First-principles data

Calculations on chalcopyrite AgGaS2 (space group I-42d) with PBE0 yield a ΔE<sub>f</sub> of -0.65 eV atom⁻¹. When it is measured, the formation enthalpy is -302.8 kJ/mol, or -0.7846 eV/atom (298 K, EMF).

Calculations on SrLa<sub>12</sub>Sn<sub>2</sub>TcO<sub>24</sub> (space group P-1, no. 2) with r²SCAN yield a ΔE<sub>f</sub> of -3.21 eV atom⁻¹.

Calculations on BeSnF4 (space group Pnma) with r²SCAN+rVV10 yield a ΔE<sub>f</sub> of -2.98 eV atom⁻¹.

With r²SCAN, we obtain for MnRuIrSn (space group F-43m, no. 216) a ΔE<sub>f</sub> of -0.29 eV atom⁻¹.

With r²SCAN, we obtain for CaCu<sub>3</sub>Al<sub>2</sub>Ta<sub>2</sub>O<sub>12</sub> (space group Pn-3, no. 201) a ΔE<sub>f</sub> of -2.50 eV atom⁻¹.

Calculations on Ag<sub>4</sub>Zn<sub>7</sub>Al<sub>4</sub>GeTe<sub>16</sub> (space group P-4, no. 81) with HSEsol yield a ΔE<sub>f</sub> of -0.46 eV atom⁻¹.

Calculations on Lu4HfS8 (space group C2/m) with r²SCAN+D4 yield a ΔE<sub>f</sub> of -2.18 eV atom⁻¹.

Calculations on Cu2Al2TeSe3 (space group Fmm2) with HSE06+D3 yield a ΔE<sub>f</sub> of -0.64 eV atom⁻¹.

Calculations on Ba<sub>2</sub>CaCu<sub>2</sub>Si<sub>2</sub> (space group R-3m, no. 166) (NSP calculation) with r²SCAN+rVV10 yield a ΔE<sub>f</sub> of -0.36 eV atom⁻¹.

With r²SCAN, we obtain for Mg<sub>2</sub>TaN<sub>3</sub> (space group Fddd, no. 70) a ΔE<sub>f</sub> of -1.32 eV atom⁻¹.

Calculations on NaNb6Ge6Sb6 (space group P4/nmm) with r²SCAN yield a ΔE<sub>f</sub> of -0.35 eV atom⁻¹.

With r²SCAN, we obtain for CsZr<sub>3</sub>ON<sub>3</sub> (space group Pmn2<sub>1</sub>, no. 31) a ΔE<sub>f</sub> of -1.91 eV atom⁻¹.

Calculations on LiTlO (space group Pnma) with r²SCAN yield a ΔE<sub>f</sub> of -1.25 eV atom⁻¹.

Calculations on Cd13TeS12 (space group R-3) with r²SCAN+rVV10 yield a ΔE<sub>f</sub> of -0.70 eV atom⁻¹.

Calculations on BaSr<sub>2</sub>(O<sub>2</sub>)<sub>3</sub> (space group P-1, no. 2) with r²SCAN yield a ΔE<sub>f</sub> of -2.08 eV atom⁻¹.

Calculations on K2NiF4-type Ca<sub>2</sub>GeO<sub>4</sub> with r²SCAN yield a ΔE<sub>f</sub> of -2.70 eV atom⁻¹.

Calculations on SrSiP<sub>2</sub> (space group C2/c, no. 15) with r²SCAN yield a ΔE<sub>f</sub> of -0.84 eV atom⁻¹.

With r²SCAN, we obtain for CuAg14Sn (space group Pmmm) a ΔE<sub>f</sub> of 0.04 eV atom⁻¹.

Calculations on Zr<sub>2</sub>IrAl<sub>3</sub> (space group R-3m, no. 166) with r²SCAN yield a ΔE<sub>f</sub> of -0.83 eV atom⁻¹.

With r²SCAN, we obtain for Cu<sub>3</sub>S<sub>4</sub> (space group Fd-3m, no. 227) a ΔE<sub>f</sub> of -0.10 eV atom⁻¹.

With r²SCAN, we obtain for Na3LiSn2O6 (space group C2/m) a ΔE<sub>f</sub> of -1.97 eV atom⁻¹.

Calculations on Tl<sub>2</sub>TiO<sub>3</sub> (space group Pnma, no. 62) with HSE06 yield a ΔE<sub>f</sub> of -1.95 eV atom⁻¹.

With r²SCAN+U, we obtain for Bi<sub>2</sub>Mg<sub>7</sub>O<sub>10</sub> (space group P2<sub>1</sub>, no. 4) a ΔE<sub>f</sub> of -2.57 eV atom⁻¹.

Calculations on PdAuPbP<sub>2</sub> (space group Cmcm, no. 63) with r²SCAN yield a ΔE<sub>f</sub> of -0.25 eV atom⁻¹.